DFT results

Compound, Case, Method, Transition-state Mo–I bond length for the bond being broken [Å], "abs(ν_imag) at the TS, rigid slab [cm-1]", Transition-state net Bader charge of the adsorbate [e], Zero-point energy contribution to the forward activation barrier [eV]
the reaction MoOI4* → MoOI3* + I* on Si-terminated Mo5Si3(110), -, rev-vdW-DF2, 3.38, 50, -1.55, -0.01
elementary step MoO2I2* → MoO2I* + I* on Al-covered Mo(321) with 5.4 preadsorbed Al atoms per nm², cell cross-section 1.11 nm^2, rev-vdW-DF2, 3.33, 39, -3.18, -0.01